DFT results

Formula  Space group  Functional  Result
B2Ga3P5  Imm2  PET-MAD-S 1.6+D3(BJ) (machine-learned potential)  min. optical phonon freq. at Γ (imag. as negative) 100.1 cm-1; mean κ_lat (T = 300 K) 52.24 W/mK; average κ_L at room temperature (isotopically pure) 55.38 W/mK
Zr3AuZn2  P4/mmm  PBEsol  min. optical phonon freq. at Γ (imag. as negative) 64.86 cm-1